Computed values

compound; space group; case; theory; remark; result
gas-phase reaction SiF3(OiPr) → SiF3 + OiPr; -; -; a collision-limit estimate on CCSD(T)//PBE0-D3(BJ); not checked against measurements; "common logarithm of an upper bound on the high-pressure-limit rate constant in s⁻¹ at 200 °C -40.5; common logarithm of an upper bound on the high-pressure-limit rate constant in s⁻¹ at 300 °C -30.0; common logarithm of an upper bound on the high-pressure-limit rate constant in s⁻¹ at 400 °C -22.7"
reaction 2 CuAl2(s) + Al(CH3)2Cl(g) → 2/3 Al4C3(s) + 1/3 AlCl3(s) + 2 CuAl(s) + 3 H2(g); -; -; rev-vdW-DF2; this method missed its lab check, putting depositions too far uphill; "reaction energy (electronic) -0.31 eV; ΔrG at 200 °C, pi = 1 bar for every gas -1.30 eV; ΔrG at 300 °C, pi = 1 bar for every gas -1.39 eV; ΔrG at 400 °C, pi = 1 bar for every gas -1.50 eV"
Ir–F bond cleavage in adsorbed IrF on Ir(211), leaving Ir* and F*; -; -; optB88-vdW//rev-vdW-DF2; the same calculation in rev-vdW-DF2 missed its lab check; activation energy from the adsorbed reactant 0.80 eV
an O vacancy near the interface of HfO2/SiO2 on Si(110); -; 2.9 Å into the amorphous HfO2 from interface 2, the first interface of SiO2 with HfO2, at a site bonded to 4 Hf; HSE06 hybrid DFT; "one site in one model; one charge is only metastable; the glass itself may hold the carrier; a nearby site is lower; a lower state of another sort isn't counted; this method missed its lab check"; "+1/0 trap level above the silicon valence band edge 1.20 eV; Ec − E(+1/0), Si -0.07 eV; Et − Ev (+1/0), a-SiO₂ 4.91 eV; (+1/0) charge transition level below the CBM of amorphous SiO₂ 2.56 eV; Et − Ev (+1/0), a-HfO₂ 3.96 eV; (+1/0) charge transition level below the CBM of amorphous HfO₂ 1.59 eV"
3C-SiC; F-43m; B on Si's site next to B on Si's site, in its lowest form at each charge; DD-r2SCAN; "the pair may not be bound; not checked against measurements"; "relaxation volume ΔV_rel of the -2 charge state, Fermi energy at the valence band edge -11.5 Å3; relaxation volume (charge state -2, electron reservoir at the CBM) -10.9 Å3; minimum dE_f/dε over defect orientations for biaxial tensile strain in the (001) plane, q = -2, EF at the VBM 225 meV/%; biaxial strain coefficient of the defect formation energy ((001) plane, tensile positive), highest value over all orientations, charge state -2, Fermi energy at the valence-band edge 228 meV/%; dE_f/dε for uniaxial stress ∥ [110] (ε > 0 in tension, q = -2, EF = E_VBM, min. over orientations) 118 meV/%; upper limit over orientations of the formation energy vs. tensile strain slope, uniaxial stress along [110], charge -2, Fermi energy at the valence band edge 121 meV/%"
removal of one bromine atom from an isolated SO₂Br molecule to leave SO₂; -; -; PBE0-D3(BJ)//ωB97X-D3(BJ); not checked against measurements; ΔE_diss(0 K) 0.32 eV
gas-phase dissociative electron attachment e⁻ + SnCl2(OtBu) → SnCl2⁻ + OtBu; -; -; r2SCAN-D4//ωB97X-D3(BJ); not checked against measurements; 0 K thermochemical threshold energy -0.20 eV
low-density amorphous InGaZnO₄ (5.24 g/cm³); -; "In atom (with a share of the trapped electrons; neighbours O at 2.10, 2.20 and 2.29 Å; nearest metal In at 2.74 Å; 4.5 Å from the defect) at interstitial H (charge -1; as a hydroxyl; nearest metals Zn at 2.6 Å, In at 2.7 Å, In at 2.7 Å, Ga at 3.0 Å and Ga at 3.3 Å)"; LAK ΔSCF on r2SCAN geometries; "not checked against measurements; a learned potential made the glass; metals trap two of the electrons, and in HSE06 such forms are almost never as stable as charge +1; includes a lasting rearrangement of the glass; without the cell's charged background, about 0.2 eV higher per unit of positive charge"; XPS chemical shift ΔEb of the In 3d level relative to its mean in the defect-free film -0.52 eV